[DFT (PBEsol)] YAl5N6 (space group P2/m, #10): density = 4.548 g/cm³, average nearest-neighbor distance ⟨d_NN⟩ = 2.037 angstrom, length of lattice vector a = 5.167 angstrom, unit cell dimension b = 2.980 angstrom, c = 7.300 angstrom, interaxial angle β in the conventional cell = 90.15 °
[DFT (PBEsol)] SnGe2SiO8 (space group P2/m, #10): formation enthalpy = -1.93 eV/atom
[PET-OMat-S (machine-learned potential)] MgPb4S2Se3 (space group R3m, #160): elastic stiffness c44 = 34.01 GPa, ν_VRH = 0.295, longitudinal sound speed in the polycrystalline material = 3.316 km/s, aggregate shear-wave velocity V_S = 1.789 km/s, Θ_D (elastic) = 198.4 K
[MACE-MPA-0 (machine-learned potential)] Mg5HfAu6 (space group C2/m, #12), (100)-oriented surface, thickness t = 13.9 Å: surface energy σ = 0.69 J/m²
[DFT (r2SCAN)] BaRh2In9 (space group P6/mmm, #191), mercury atom occupying an indium lattice site (Hg_In) (10-fold site), 1/18 substitution: substitutional energy = 0.14 eV
[DFT (r2SCAN)] Cu2STe (space group I-42d, #122), (110)-oriented surface, thickness t = 7.7 Å: average nearest-neighbor distance ⟨d_NN⟩ = 2.265 angstrom, distance between the top and bottom atomic planes of the slab = 6.581 angstrom, shortest nearest-neighbor distance = 2.136 angstrom
[DFT (LDA)] Sr4Cu3Pd (space group Pm, #6): DOS near E_F (about ±0.4 eV) = 0.508 states/eV per atom
[PBEsol+DMFT] MnPd5As (space group P4/mmm, #123), germanium atom occupying an arsenic lattice site (Ge_As), 1/4 substitution: largest paramagnetic-state d-shell local moment at long times = 4.229 μB, largest instantaneous d-shell magnetic moment = 4.295 μB